First-principles data

According to r2SCAN meta-GGA, neutral interstitial O in Pd5Cu5B2 (No. 216) (24-site supercell) has a maximum host-atom displacement Δr_max of 0.267 angstrom.

According to DFT (PBEsol), neutral interstitial N in Ir3Ni4 (No. 139) (35-site supercell) has a maximum host-atom displacement Δr_max of 0.172 angstrom.

According to HSE06 hybrid DFT, a neutral O-site vacancy (site 1 of 6) in SrPbTi2O6 (No. 12) (40-site supercell) has a maximum host-atom displacement Δr_max of 0.201 angstrom.

At the r2SCAN meta-GGA level, neutral interstitial H in BaTiN2 (No. 129) (32-site supercell) shows a maximum host-atom displacement Δr_max of 0.150 angstrom.